Within DFT (r2SCAN), Mo substituting for Si at the metastable form of the coincidence interface of tetragonal MoSi2(110) with O-terminated α-quartz SiO2(0001) (most stable site, one antisite atom per 1.59 nm², matched at 9:7 surface cells, rotated by 19°, SiO2 strained by 4.4% and 4%) (remark: an idealized interface, with no sites tried inside the SiO2; the partner has distorted; the clean interface may be only metastable; the host has moments that may be an artifact) is found to have a shortest Mo-Si distance from the antisite atom of 2.39 Å, a shortest Mo-Mo distance from the antisite atom of 2.64 Å, a Bader charge of the Mo antisite atom of 0.37 e, a Hirshfeld magnetic moment of the Mo antisite atom of 0.00 μB and a Voronoi volume of the Mo antisite atom of 16.8 Å³.

Within CCSD(T)//ωB97X-D3(BJ), gaseous Al2Me6 (name: trimethylaluminium dimer) (remark: not checked against measurements) is found to have an adiabatic electron affinity (the anion is rearranged) of 0.48 eV and an anion vertical detachment energy (the anion is rearranged) of 2.71 eV.

[Ga(H2O)6]³⁺(aq) + CH4N2S(aq) ⇌ [Ga(CH4N2S)(H2O)5]³⁺(aq) + H2O (ligand, in any protonation state: thiourea) was studied in ωB97M-V/SMD//B3LYP-D4 with 12 explicit outer waters plus a DLPNO-CCSD(T) correction found without them (remark: the same calculation in ωB97M-V/SMD missed its lab check; the method's mean absolute error on like measurements is 2.3 log units; a structure keeps a stray imaginary mode), where its log10 of the binding constant at 25 °C equals -2.2.

Na replacing Ga at a screw-type threading dislocation with a c-type Burgers vector in GaN [P6_3mc] (Burgers vector [0001], line along [0001], lowest core structure found, one defect per 10.4 Å of line) was studied in HSE06 on r2SCAN geometries (remark: the same calculation in r2SCAN missed its lab check in Si), where its binding energy to the dislocation (positive if they attract, Fermi level 1.36 eV above the valence band) equals 4.17 eV and its binding energy to the dislocation (positive if they attract, Fermi level 3.07 eV above the valence band) equals 1.90 eV.

Within RPBE//r2SCAN+rVV10, the reaction Zn* + 2 F* + 2 SiI4(g) → Zn vacancy + ZnI2(g) + 2 SiFI3(g) at a top Zn atom (originally bonded to 5 F) on ZnF2 (110) (1.65 nm² cell) (remark: r2SCAN+rVV10 missed its lab check on which materials etch) is found to have an overall reaction energy per atom removed of -0.88 eV.

the gas-phase reaction Ca(OEt)2 → Ca(OH)(OEt) + C2H4 was studied in r2SCAN-D4//PBE0-D3(BJ) (remark: not checked against measurements), where its reaction enthalpy at 298 K equals 63.8 kJ/mol.

Within DFT (r2SCAN), hcp-Ru STGB (10-13)[1-210] with W solute (substituting on the most open Ru site, one solute atom per 0.67 nm²) (remark: this method missed its lab check) is found to have a segregation energy from a substitutional site in bulk Ru (negative if bound) of -0.28 eV.

Within ωB97M-V//ωB97X-D3(BJ), cleavage of the free Co(C2H4) cation into Co⁺ and a neutral C2H4 fragment (remark: not checked against measurements) is found to have a dissociation energy at 0 K of 2.06 eV.

Within a collision-limit estimate on CCSD(T)//PBE0-D3(BJ) with Lindemann falloff, the gas-phase reaction CH3C(CH2)NC(CH3)NC(CH3)CH3 → CH3C(CH2)NCCH3 + CH3C(CH3)N (remark: not checked against measurements) is found to have a log10 of an upper bound on the rate constant in s⁻¹ (300 °C, in 100 Pa of N2) of -9.8.

the transition state in the aqueous cleavage of the Ge-Si bond of GeH2(SiH3)-SiH3 (a cluster model of SiGe) by acid hydrolysis with H3O⁺ (3 further explicit waters, etchant at 1 mol/L, direct path with no adduct; at this point: Ge-O forms, Ge-Si breaks and 2 H transfers) was studied in B3LYP-D4/C-PCM, where its Ge-Si distance (bond to the leaving group) equals 2.784 Å, its magnitude of the imaginary frequency equals 1434 cm-1, its Ge-O distance (forming bond) equals 2.260 Å and its angle between the forming bond and the bond to the leaving group equals 166 degrees.

Within rev-vdW-DF2, an ordered monolayer of the phosphonic acid C4H11O3P (R-PO(OH)2 → RPO3H* + ½ H2, R = butyl) on bare Ta(110) surface (4.35 molecules per nm², 1 per cell) (remark: not checked against measurements) is found to have a reaction energy per molecule (from the uncoated surface and the gas, negative if favourable) of -3.31 eV, a reaction energy per area (from the uncoated surface and the gas, negative if favourable) of -14.4 eV/nm² and a work function of the uncoated surface of 5.03 eV.

Within transition-state theory on r2SCAN+rVV10, the reaction O-H* + HfCl4 → O-HfCl3* + HCl (first ligand exchange) on Si0.5Ge0.5(100), with OH on each dimer's Si and H on its Ge, on alternate sides of the row (1.22 nm² cell) (remark: this method missed its lab check on barriers; one random arrangement of the alloy) is found to have a log10 of the rate constant of crossing the barrier in s⁻¹ (from the adsorbed state, 100 °C) of 4.5, a log10 of the rate constant of crossing the barrier in s⁻¹ (from the adsorbed state, 200 °C) of 6.2, a log10 of the rate constant of crossing the barrier in s⁻¹ (from the adsorbed state, 300 °C) of 7.4 and a log10 of the rate constant of crossing the barrier in s⁻¹ (from the adsorbed state, 400 °C) of 8.2.

A surface Mo atom (bonded to O and 10 Mo, and to S of the adsorbate; 1.0 Å below the adsorbate-free surface's top heavy atom) beside intact adsorbed BuSH on Mo(110), with half a layer of O in threefold hollows (2×1) (coverage 0.89 per nm²) was studied in r2SCAN+rVV10 (remark: at best metastable, as a reacted form is lower), where its bond length Mo-O equals 2.11 Å, its shortest bond length Mo-Mo equals 2.60 Å, its longest bond length Mo-Mo equals 3.25 Å and its bond length Mo-S (to the adsorbate) equals 2.59 Å.

Within r2SCAN+rVV10, a free-standing (101) film of 10 cation layers cut from tetragonal (P42/nmc) Hf0.5Zr0.5O2 (indexed on a 3.6 × 3.6 × 5.2 Å cell, Hf and Zr in alternate planes, bare) (remark: not checked against measurements; the k-mesh can miss a band edge) is found to have an electron affinity (from the bulk band edge, mean of both faces) of 2.77 eV.

Ti on Si's site in Si2N2O [Cmc21] (charge -1, spin 1/2, about C1 symmetry, nucleus: O with 1 Si at 1.59 Å and 1 Ti at 1.84 Å, 1.84 Å from the atom with the most spin) was studied in hybrid DFT (HSE06), where its isotropic ¹⁷O hyperfine coupling a equals 5.55 MHz, its axial ¹⁷O hyperfine coupling b (A∥ = a + 2b) equals 1.34 MHz, its quadrupole coupling eQVzz/h of ¹⁷O equals -2.41 MHz, its field-gradient asymmetry η equals 0.18, its net spin on the atom (in its Voronoi cell) equals 0.011 electrons and its net s spin on the atom (in its PAW sphere) equals -0.001 electrons.

Within rev-vdW-DF2//r2SCAN+rVV10, SiMe3(NMe2) adsorbed on hydroxylated rutile SnO2(110), with 4.7 terminal OH and 4.7 bridging OH per nm² (coverage 0.78 per nm², intact) (remark: not checked against measurements; depends on the slab's thickness) is found to have an adsorption energy (negative if bound) of -0.72 eV.

A nitrogen interstitial defect in RhSi [Pnma] (most stable site, N next to 3 Si and 1 Rh, N taken from N2 gas) was studied in r2SCAN+rVV10 on rescaled r2SCAN geometries (remark: not checked against measurements), where its solution energy (without zero-point energy) equals 1.99 eV and its solution energy (with zero-point energy from r2SCAN) equals 2.03 eV.

The reaction PH3(g) → PH2* + H* (dissociative adsorption) at the two atoms of one dimer (bare Si and bare Si) on clean Si(001)-2×1, with one As atom just under the site (2.36 nm² cell) was studied in RPBE//r2SCAN+rVV10 (remark: r2SCAN+rVV10 missed its lab check on barriers), where its activation barrier (from the adsorbed state) equals 0.73 eV and its transition-state energy (relative to the separated reactants) equals 0.08 eV.

Within optB88-vdW//rev-vdW-DF2, the (101) surface of CuAl2 [I4/mcm] (outer planes as cut: Cu/Al/Al/Cu at depths of 0.0/0.3/1.5/1.9 Å, axes: 6.0 × 6.0 × 4.9 Å) (remark: not checked against measurements) is found to have a work function of 4.44 eV.

Sr-doped, O-deficient tetragonal Hf0.5Zr0.5O2 (P42/nmc) with Sr on 6.25% of cation sites and compensating vacancies on 3.12% of O sites (clamped to the polar phase's (111) plane at -2% biaxial strain, in its own lowest orientation, one quasi-random Hf15Zr15Sr2O62 cell) was studied in r2SCAN+rVV10 (remark: this method missed its lab check; the tetragonal cell is distorted, and is tetragonal only on average), where its mean static permittivity (at fixed strain) equals 28.1, its static permittivity normal to the film (at fixed strain, with its fourfold axis at about 55° to the film's normal) equals 31.9, its lowest principal static permittivity (at fixed strain) equals 25.4, its middle principal static permittivity (at fixed strain) equals 26.3 and its highest principal static permittivity (at fixed strain) equals 32.5.

A C atom (bonded to 3 F and C; one of 2 alike) of intact adsorbed hexafluoroacetylacetone (enol) on amorphous Al2O3 with 7.2 OH per nm² (coverage 0.90 per nm²) was studied in HSE06 ΔSCF on r2SCAN+rVV10 geometries (remark: not checked against measurements; one small patch, and a learned potential made the glass; the surface is metastable, as it has a lower form; less sure, as electrons probably drifted into a level that the hole pulls down), where its core-level C 1s binding-energy shift (relative to C bonded to 3 F and C in gaseous Hhfac, 1.34, 1.34, 1.34 and 1.52 Å from its heavy neighbours) equals -1.08 eV.

Within a mean-field microkinetic model on rev-vdW-DF2 (worse than guessing on published processes), thermal ALD of TiAl on Al-terminated γ-TiAl(110) from Ti(CH3)Cl3, then AlH3(N(CH3)3) (doses: 10 Pa for 2 s then 100 Pa for 10 s, with 5 s purges) (remark: this model missed its lab check; growth from the precursor alone may be false; the model has no sink for the precursor's carbon, so any that stays limits growth; some by-products' volatility is assumed; saturation is unsure, as dense layers rebuild the surface; growth, off the film's composition, with solid TiH2 favoured; the amount may depend on the film's assumed reach; the co-reactant alone keeps depositing its own metal) is found to have a net Al growth per cycle (200 °C) of 11 atoms/nm² and a net Ti growth per cycle (200 °C) of 4.0 atoms/nm².

Within ωB97M(2)//PBE0-D3(BJ), the gas-phase reaction Rh(MeCp)(chd) + H2 → RhH(chd) + MeCpH (chd: 1,3-cyclohexadiene) (remark: not checked against measurements; the saddle lies below the separated products; oxidative addition wasn't searched) is found to have an activation enthalpy at 298 K (one step, from separated reactants) of 190.2 kJ/mol.

the gas-phase dissociative ionization e⁻ + nacnac → CH3NCCHC(CH3)NCH3⁺ + CH3 + 2 e⁻ (parent molecule: the neutral radical of the N,N'-dimethyl-2,4-pentanediiminato ligand) was studied in B2GP-PLYP-D3(BJ)//ωB97X-D3(BJ) (remark: not checked against measurements; spin-contaminated), where its thermochemical threshold energy at 0 K equals 8.78 eV.